Simulation summary

MgZnTi2O6 (space group R3), +1% biaxial strain in the (0001) plane, other dimensions held
functional: PET-MAD-S 1.6 (machine-learned potential)
strain energy: 2.889 meV/atom
direction-averaged in-plane stress σ_ip (positive for tension): 4.424 GPa

trigonal Mn2BiCl (space group P3m1, No. 156), at 3 GPa
functional: PBE
remark: doubtful: the gap is so narrow that the bands may be crossed or inverted
computed VBM–CBM gap: 0.07 eV

trigonal Ga4Te2SeS (space group P3m1, No. 156)
functional: PET-MAD-S 1.6+D3(BJ) (machine-learned potential)
remark: without LO-TO splitting
highest optical phonon frequency at Γ: 308 cm^-1

rhombohedral Ge2Bi2Te5 (space group R3m, No. 160), +2% biaxial strain in the (0001) plane, other dimensions held
functional: rev-vdW-DF2
average nearest-neighbor distance: 3.013 Å
d_min(Ge–first shell): 2.877 Å
d_max from Ge to its first coordination shell: 2.886 Å

monoclinic Fe3PtNi2 (space group C2/m, No. 12), +1% biaxial strain in the (001) plane
functional: EAM (force field)
strain energy: 0.895 meV/atom
direction-averaged in-plane stress σ_ip (positive for tension): 1.107 GPa

hexagonal manganese(II) telluride (space group P6_3/mmc, No. 194), at 4 GPa
functional: HSE06
net magnetic moment μ: 0.00 μB/atom

rhombohedral ZrTa4W3C8 (space group R3m, No. 160), -2.4% biaxial strain in the (0001) plane
functional: TPSS
average DOS within approximately ±0.4 eV of the Fermi level: 0.368 states/eV per atom
direction-averaged in-plane stress σ_ip (positive for tension): -13.64 GPa

orthorhombic Pt3Pd3Si2 (space group Pmmm, No. 47)
functional: PET-OMat-S (machine-learned potential)
lowest q = 0 optical phonon frequency ν_opt (minus sign if imaginary): -98.29 cm^-1

orthorhombic InGaPAs (space group Pmm2, No. 25)
functional: SevenNet-l3i5+D3(BJ) (machine-learned potential)
cell volume per atom: 24.1 Å3/atom

2H-tungsten diselenide, +0.5% biaxial strain in the (0001) plane
functional: PBE+D3(BJ)
static relative permittivity: 13.3
expt.: unstrained WSe2 (P63/mmc): static permittivity = 9 (along c)

tetragonal Au2ZnSiS4 (space group I-42m, No. 121)
functional: BLYP
remark: doubtful: it includes the strain energy of another functional's geometry
E_f: -0.30 eV/atom

monoclinic GeSiO4 (space group C2, No. 5)
functional: PBEsol
lattice parameter a: 4.980 Å
lattice parameter b: 8.892 Å
c: 8.457 Å
calculated density: 2.922 g cm⁻³
average nearest-neighbor distance: 1.649 Å
conventional unit cell angle β: 91.42 degrees